DFT results

a monoclinic PtNiCu₂Al₆(010) slab (No. 8) (4.1 Å thick) was studied in DFT-PBEsol, where its density of states within about 0.2 eV of the Fermi level equals 0.524 states/eV per atom. Within DFT-HSE06, a hexagonal ScPt₂Zn(101̄0) slab (No. 194) (11.1 Å thick) is found to have a density of states within about 0.2 eV of the Fermi level of 0.394 states/eV per atom. Within vdW-DF-cx, rhombohedral Sn₃Se₄ (No. 166) is found to have a density of states within about 0.2 eV of the Fermi level of 0.469 states/eV per atom. Within DFT-r2SCAN, the (100) surface of V2WCr3 (Cmmm) (4.1 Å film) is found to have a density of states within about 0.2 eV of the Fermi level of 1.357 states/eV per atom. A 2D form of rhombohedral VSb₃Se₈ (No. 166) (1-layer slab) was studied in DFT (LDA), where its density of states within about 0.2 eV of the Fermi level equals 0.429 states/eV per atom and its largest spin moment on one atom equals 0.882 μB. monoclinic GeSeTe (No. 12) was studied in rVV10, where its density of states within about 0.2 eV of the Fermi level equals 0.418 states/eV per atom. a rhombohedral Pd₂AuBi₄(101̄1) slab (No. 166) (3.9 Å thick) was studied in DFT-HSE06, where its density of states within about 0.2 eV of the Fermi level equals 0.137 states/eV per atom. a hexagonal YbNiAl(101̄0) slab (No. 189) (5.7 Å thick) was studied in BEEF-vdW (remark: doubtful), where its density of states within about 0.2 eV of the Fermi level equals 0.475 states/eV per atom.